Calculated properties

Pt$_4$AuNi$_5$ (#123), magnetic ordering: ferromagnetic
functional: DFT (PBEsol)
computed band gap: 0.00 eV

VCrPt$_6$ (#123), biaxial ε$_∥$ = -0.75%, (001) plane
functional: hybrid DFT (HSE06)
volume: 14.7 Å³ per atom